Computed values

- monoclinic HfO2 in P21/c, Te on O's site, on the O site with 3 Hf neighbours at a mean 2.08 Å, net spin 1 μB at charge +3 and 0 μB at charge +2, in a metastable form at charge +3: HISS (remark: it has rearranged away from the named sites; one charge is never the lowest (negative U); such values missed their lab check) vertical emission energy if radiative (electron capture at charge +3) 3.11 eV, vertical photoionization energy (electron release from charge +2) 5.26 eV